Calculated properties

ZrPtSi (Pnma, No. 62), neutral Pt monovacancy (VPt), 24-atom cell
functional: PBE
average outward displacement of the defect's nearest neighbors: -0.082 Å
max. displacement of host atoms: 0.107 Å

K2Pb2Si2O7 (P-3)
functional: PBE
remark: without LO-TO splitting
ω_max(Γ): 958 cm⁻¹

ordered BiTe0.5Se0.5 (11-20) (R-3m, No. 166), 9.4 Å film
functional: PBEsol+D3
density of states N(E) averaged over approximately E_F ± 0.2 eV: 0.536 states/eV per atom

Cs2CdS2O6 (R-3m, No. 166)
functional: SevenNet-l3i5+D3(BJ) (machine-learned potential)
formation energy from the elements: -1.6 eV atom⁻¹